We ran optB88-vdW on Nb$_{3}$S$_{4}$ (space group P$\bar{3}$m1) and found that its density of states within about 0.4 eV of the Fermi level is 0.328 states/eV per atom.
When a neutral Ba vacancy in BaRhPtIn2 (space group P4/nmm) (30-atom cell) is calculated with PBEsol, the density of states within about 0.4 eV of the Fermi level is 0.485 states/eV per atom.
When a neutral Mg vacancy in MgGa12 (space group Im-3) (52-atom cell) is calculated with r2SCAN, the density of states within about 0.4 eV of the Fermi level is 0.335 states/eV per atom.
We ran r²SCAN+rVV10 on a substitutional Sb impurity at the Ge site (SbGe) in FeNi$_{2}$GeO$_{6}$ (space group R3) (1 in 4) and found that its density of states within about 0.4 eV of the Fermi level is 0.228 states/eV per atom, its spin polarisation near the Fermi level is 97.83 %, its net spin moment of the cell is 33 μB and its largest spin moment on one atom is 3.991 μB.